Crystal	Space group	System	Method	Remark	Result
Mo5Sb4	I4/m, No. 87	Pb dopant on a Sb site, 1 in 12	r2SCAN	-	energy of substitution 0.9 eV
V6W5Mo	Immm, No. 71	(0 0 1) facet, 6.4 Å film	r2SCAN	-	avg. NN distance rNN 2.616 angstrom; slab thickness between the outermost nuclei 4.295 angstrom; shortest interatomic distance d_min 2.601 angstrom
MoSn3S4Te4	Cm	neutral Mo-on-Sn antisite (3-fold site), 24-atom cell	HISS	-	mean density of states in a window of roughly ±0.4 eV centred on EF 0.354 states/eV per atom
W3Al8	C2/m, No. 12	(1 0 0) facet, 13.4 Å film	HSE03	-	mean density of states in a window of roughly ±0.2 eV centred on EF 0.376 states/eV per atom
Ti6AuGa5	Immm, No. 71	Sc dopant on a Ti site (next to 2 Au, 6 Ga and 4 Ti), 1 in 18	PET-OMat-S (machine-learned potential)	-	energy of substitution 0.0 eV
TaRhCu4	F-43m, No. 216	-	r2SCAN	-	unit-cell edge length a 6.714 angstrom; crystallographic density Dx 11.81 g/cm³; avg. NN distance rNN 2.506 angstrom; mean interatomic distance between tantalum and its 16 nearest neighbouring atoms 2.815 angstrom
VAlF5	Immm, No. 71	(0 0 1) facet, 11.3 Å film	HSE06	-	E_surf 1.0 J/m2
La5YAs6	C2/m, No. 12	-	r2SCAN	-	formation enthalpy -1.8 eV per atom
Fe6SiGe2	P-62m	(10-10) surface, 22.3 Å film	HSEsol	-	mean density of states in a window of roughly ±0.2 eV centred on EF 0.342 states/eV per atom; spin polarization near EF -26.77 %; maximum atom-resolved spin moment 3.022 μ_B
Ba4B2N4O	Cmce, No. 64	Ge dopant on a B site, 1 in 8	r2SCAN	-	calculated widest band gap in the vicinity of the Fermi level 1.035 eV; calculated E_gap (HOMO-LUMO) 1.035 eV
Mn5Si3-type Zr5Si3	-	Pt dopant on a Si site, 1 in 12	PBEsol	-	mean density of states in a window of roughly ±0.4 eV centred on EF 0.633 states/eV per atom
Hf2FePdSb2	I-42d, No. 122	-	PET-OMat-S (machine-learned potential)	-	shear modulus (VRH average) 67.78 GPa; VRH-averaged elastic modulus E 174.3 GPa; elastic stiffness constant C11 221.4 GPa; elastic stiffness constant C12 94.62 GPa; elastic stiffness constant C13 86.96 GPa; elastic stiffness constant C33 238.3 GPa
ScAl2P3	P-6m2, No. 187	-	LDA	-	mean density of states in a window of roughly ±0.4 eV centred on EF 0.253 states/eV per atom
La2Rh2Zn	-	thin (001)-oriented layer, about 12 Å thick (on the ordered crystal's own axes), with Co for the outermost Rh	optB88-vdW	-	mean density of states in a window of roughly ±0.2 eV centred on EF 0.662 states/eV per atom
Hf5Fe2Au	I4/mcm	neutral Hf vacancy (14-fold site), 32-atom cell	r2SCAN-L	-	mean density of states in a window of roughly ±0.4 eV centred on EF 0.865 states/eV per atom
RbK4CuO2Se	P4/mmm, No. 123	Ba dopant on a Rb site, 1 in 4	r2SCAN	doubtful	net μ_spin per cell 0.253 μ_B; maximum atom-resolved spin moment 0.003 μ_B
Cd4SSe3	C2/m	(010) surface, 9.8 Å film	PET-OMat-S (machine-learned potential)	-	E_surf 0.5 J/m2
RbAgSiF6	P312, No. 149	neutral He interstitial, 27-atom cell, from the pure elements	PBEsol	-	energy of formation 0.1 eV
SrCo2Sb2	I4/mmm, No. 139	(1 0 1) facet, 4.0 Å film	HISS	doubtful	electron work function 4.6 eV
Fe3Pt2	I4/mmm, No. 139	-	TM	-	magnetic moment per atom 1.9 μ_B/atom
Au3Ag12In	P4/mmm, No. 123	neutral In-on-Ag antisite (site 4 of 5), 32-atom cell, from the pure elements	PBEsol	-	energy of formation -0.4 eV
TiWCo8Al2	P3m1, No. 156	neutral Co-site vacancy (site 1 of 4), 36-atom cell, from the pure elements	SevenNet-l3i5 (machine-learned potential)	-	energy of formation 0.8 eV
Rh5Sn	Cmmm, No. 65	neutral Sn-site vacancy, 36-atom cell, Rh-rich	PBEsol	-	energy of formation 2.6 eV
ordered Mg0.375Hg0.125Zn0.5Te	P3m1, No. 156	Cu dopant on a Zn site (site 1 of 4), 1 in 12	PBEsol	-	energy of substitution 1.3 eV